Simulation summary

## trirutile-type Bi2MgO6
DFT-r2SCAN results
lattice thermal conductivity in its best direction at 300 K by the Boltzmann equation in r2SCAN: 13.86 W/(m K)

## orthorhombic Hg2BeTe3 (space group Cmc21, orthorhombic)
r2SCAN+rVV10 results
lattice thermal conductivity in its best direction at 300 K by the Boltzmann equation in r2SCAN: 0.78 W/(m K)

## Sr4PdO6 (space group R-3c)
DFT-r2SCAN results
lattice thermal conductivity in its best direction at 300 K by the Boltzmann equation in r2SCAN: 4.45 W/(m K)

## monoclinic Cu2CdSnTeS3 (space group Cm, monoclinic)
DFT-r2SCAN results
lattice thermal conductivity in its best direction at 300 K by the Boltzmann equation in r2SCAN: 4.73 W/(m K)

## monoclinic YAlSe3 (space group Pm, monoclinic)
DFT-r2SCAN results
lattice thermal conductivity in its best direction at 300 K by the Boltzmann equation in r2SCAN: 3.02 W/(m K)

## Mo2TeSe3 (space group P3m1)
r2SCAN+rVV10 results
lattice thermal conductivity in its best direction at 300 K by the Boltzmann equation in r2SCAN: 38.33 W/(m K)

## orthorhombic CdGaAsS (space group Pca21, orthorhombic), temperature: 300
DFT-r2SCAN results
lattice thermal conductivity in its best direction at 300 K by the Boltzmann equation in r2SCAN: 8.96 W/(m K)
mean lattice thermal conductivity with one isotope of each element at 300 K by the Boltzmann equation in r2SCAN: 8.52 W/(m K)
share of the heat-carrying phonons' scattering that is by four-phonon collisions at 300 K by the Boltzmann equation in r2SCAN: 12.0 %
free path beyond which half of the heat is carried at 300 K by the Boltzmann equation in r2SCAN: 234.7 nm
lattice thermal conductivity along a at 300 K by the Boltzmann equation in r2SCAN: 8.75 W/(m K)
lattice thermal conductivity along b at 300 K by the Boltzmann equation in r2SCAN: 7.42 W/(m K)

## alpha-Al2O3 (space group R-3c, rhombohedral)
DFT-r2SCAN results
lattice thermal conductivity in its best direction at 300 K by the Boltzmann equation in r2SCAN: 38.14 W/(m K)
rise in the lattice thermal conductivity in r2SCAN at 300 K with one isotope of each element: 0.2 %

## LaAsP4 (space group P21/m)
DFT-r2SCAN results
lattice thermal conductivity in its best direction at 300 K by the Boltzmann equation in r2SCAN: 5.55 W/(m K)

## orthorhombic K2PtO2 (space group Immm, orthorhombic)
DFT-r2SCAN results
lattice thermal conductivity in its best direction at 300 K by the Boltzmann equation in r2SCAN: 31.68 W/(m K)

## rhombohedral ZnInAsSe (space group R3m, rhombohedral)
r2SCAN+rVV10 results
lattice thermal conductivity in its best direction at 300 K by the Boltzmann equation in r2SCAN: 10.59 W/(m K)

## Li4Sc2O5 (space group Cmmm)
DFT-r2SCAN results
lattice thermal conductivity in its best direction at 300 K by the Boltzmann equation in r2SCAN: 6.74 W/(m K)

## tetragonal AgCuCdSiTe4 (space group I-4, tetragonal)
r2SCAN+rVV10 results
lattice thermal conductivity in its best direction at 300 K by the Boltzmann equation in r2SCAN: 2.10 W/(m K)

## rhombohedral ordered ZnTe0.5Se0.5 (space group R3m, rhombohedral)
DFT-r2SCAN results
lattice thermal conductivity in its best direction at 300 K by the Boltzmann equation in r2SCAN: 11.39 W/(m K)
rise in the lattice thermal conductivity in r2SCAN at 300 K with one isotope of each element: 4.5 %

## monoclinic NbIBr2Cl (space group C2/m, monoclinic)
r2SCAN+rVV10 results
lattice thermal conductivity in its best direction at 300 K by the Boltzmann equation in r2SCAN: 3.43 W/(m K)

## double perovskite Sr2YTaO6
DFT-r2SCAN results
lattice thermal conductivity in its best direction at 300 K by the Boltzmann equation in r2SCAN: 3.29 W/(m K)